Calculated properties

compound; symmetry; theory; result
Na2BaPb; No. 225; r²SCAN+rVV10; "rigidity modulus 15 GPa; modulus of elasticity 36 GPa"
RbVO2; No. 122; DFT (PBE); E_f -1.9 eV/atom